Crystal  Space group  System  Theory  Remark  Substitution energy [eV]
Si3C  R3m, No. 160  substitutional As impurity at the Si site (next to 3 C), 1 in 21  PET-OMAD-S (machine-learned potential)  -  1.70
Fe  Fm-3m, No. 225  substitutional Ni, 1 in 27  MACE-MPA-0 (machine-learned potential)  -  0.06
Ge3Si5  R3m, No. 160  substitutional P impurity at the Si site (site 2 of 5), 1 in 20  DFT-LDA  doubtful: it includes the strain energy of another functional's geometry  0.29
SrHBr  P4/nmm  S substituting for Br, 1 in 16  GGA-PBE  -  2.33
Sc2In2AlN5  R3m  Cd substituting for Al, 1 in 4  GGA-PBEsol  -  4.50
HfNb3C4 (hafnium niobium carbide)  R-3m, No. 166  substitutional Ti impurity at the Hf site, 1 in 4  r2SCAN meta-GGA  -  0.35
Pt-Ni-Cu compound PtNiCu6  P4/mmm, No. 123  substitutional Zn impurity at the Ni site, 1 in 4  SevenNet-l3i5 (machine-learned potential)  -  -0.38
Nb-Mo-Co compound NbMoCo6  P-6m2, No. 187  substitutional Au impurity at the Co site (site 2 of 2), 1 in 18  GGA-PBEsol  -  0.95
Co-Ni-Sn compound CoNiSn4  P4/mmm, No. 123  substitutional Ag impurity at the Ni site, 1 in 4  GGA-PBE  -  0.77
AlBAs2  R3m, No. 160  substitutional Si impurity at the As site (next to 1 B), 1 in 14  GGA-PBE  doubtful: it includes the strain energy of another functional's geometry  1.28
TiV3Al2C2 (titanium vanadium aluminum carbide)  P3m1, No. 156  substitutional Cd impurity at the Al site (next to 6 Al and 6 V), 1 in 8  r2SCAN+SOC  doubtful: it includes the strain energy of another functional's geometry  1.14
hexagonal InN  -  substitutional Si impurity at the In site, 1 in 18  MACE-MPA-0 (machine-learned potential)  -  -2.02
CdZn2Te3  P63mc  In substituting for Zn (site 1 of 2), 1 in 12  optB88-vdW  doubtful: it includes the strain energy of another functional's geometry  0.86
CeCu2Ge2 (cerium copper germanide)  I4/mmm, No. 139  substitutional Si impurity at the Ge site, 1 in 10  PET-OMat-S (machine-learned potential)  -  -0.16
NiAs-type PdSb  -  substitutional Cd impurity at the Sb site, 1 in 16  PET-OMAD-S (machine-learned potential)  -  0.25
Sc2AlN3 (scandium aluminum nitride)  Immm, No. 71  substitutional Pb impurity at the Sc site, 1 in 10  GGA-PBE  doubtful: it includes the strain energy of another functional's geometry  8.09
MgZn2S3  P3m1  Sn substituting for Zn (site 1 of 2), under +1% of biaxial strain in the (0001) plane ({111} on the underlying cubic axes), 1 in 8  PET-OMAD-S (machine-learned potential)  -  1.96
Au-Ag-In compound AuAg4In3  P-6m2, No. 187  substitutional Cd impurity at the In site (next to 12 In), 1 in 12  PBE+D4  doubtful: it includes the strain energy of another functional's geometry  -0.03
Pt-Cu-Al compound PtCuAl3  P3m1, No. 156  substitutional Ag impurity at the Pt site, under +2% of biaxial strain in the (0001) plane, 1 in 9  PET-OMat-S (machine-learned potential)  -  2.70
Zr2NbC2N  P-3m1  Mo substituting for Nb, 1 in 4  GGA-PBEsol  -  1.26
Ga5AlN6  Cm  Si substituting for Ga (site 2 of 5), 1 in 20  GGA-PBE  -  0.04
KBBF (Be2KBO3F2)  -  substitutional Si impurity at the B site, 1 in 4  GGA-PBE  -  2.28
HfO2 (hafnium oxide)  Pbca, No. 61  substitutional P impurity at the O site (4-fold site), 1 in 32  r2SCAN+D3(BJ)  doubtful: it includes the strain energy of another functional's geometry  9.58
Cu3SbSe4  I-42m, No. 121  substitutional Ge impurity at the Sb site, 1 in 4  GGA-PBE  -  -0.58
GaInSeTe  R3m, No. 160  substitutional Bi impurity at the Se site, under +1% of biaxial strain in the (0001) plane (on the ordered crystal's own axes), 1 in 7  r2SCAN+D3(BJ)  doubtful: it includes the strain energy of another functional's geometry  1.14
CrAsBr  P3m1, No. 156  substitutional S impurity at the Br site, 1 in 9  MACE-MPA-0 (machine-learned potential)  doubtful: it includes the strain energy of another functional's geometry  0.49
Al3Ga3P2As4  P3m1, No. 156  substitutional Sn impurity at the Al site (next to 1 As and 3 P), 1 in 9  PET-OMat-S (machine-learned potential)  -  1.48
Ge2SiN4  Cc  Ga substituting for Ge (site 1 of 2), 1 in 8  MACE-MPA-0 (machine-learned potential)  -  0.04
alpha-WSi2  -  substitutional As impurity at the Si site, 1 in 18  GGA-PBE  doubtful: it includes the strain energy of another functional's geometry  1.35
GaAl3As4 (gallium aluminum arsenide)  R3m, No. 160  substitutional Pb impurity at the Al site (site 3 of 3), 1 in 12  DFT-LDA  -  2.09
Ru2Co3Si5 (ruthenium cobalt silicide)  P4/mmm, No. 123  substitutional Ir impurity at the Co site (14-fold site), 1 in 12  GGA-PBE  doubtful: it includes the strain energy of another functional's geometry  0.35
Sc2GaN3  Immm  O substituting for N (site 1 of 2), 1 in 15  GGA-PBEsol  -  -2.63